DFT results

[r²SCAN] La2Ir2Sn in C2/c: permittivity at 633 nm (ε1) = 4.8, permittivity at 633 nm (ε2) = 19